Computed values

magnesium cadmium telluride MgCd<sub>4</sub>Te<sub>5</sub> (Imm2), (100) slab, 7.0 Å thick by MACE-MPA-0 (machine-learned potential) -> γ<sub>surf</sub> 0.20 J/m2